First-principles data

Sc(NO3)3·5H2O (P-1); r2SCAN+rVV10; O 2p electron count per atom (filled states): 4.7; occupied O 2p band center relative to the valence band maximum: -3.46 eV